DFT results

[DFT-r2SCAN] Ba3SrNi2H8 (Amm2, no. 38): ΔE_mix vs. I4/mmm Sr2NiH4 and I4/mmm Ba2NiH4 = 5.816 meV atom⁻¹
[DFT (LDA)] BaSr3Ni2H8 (Amm2, no. 38) (remark: doubtful: it includes the strain energy of another functional's geometry): ΔE_mix vs. I4/mmm Sr2NiH4 and I4/mmm Ba2NiH4 = 7.080 meV atom⁻¹